Within TASK, near-interface H interstitial in the h-BN/ML WSe₂ heterostructure (0.5 Å into the monolayer WSe2 from interface 2, bonded to 1 N at charge +1, bonded to 1 B at charge -1) (remark: one site in one model; shallow levels aren't counted; includes a wider rearrangement of the stack) is found to have an equilibrium charge state at EF = E_VBM of monolayer WSe₂ of 1 e and a lowest-energy charge state when the Fermi level is at the conduction band edge of the WSe₂ monolayer of -1 e.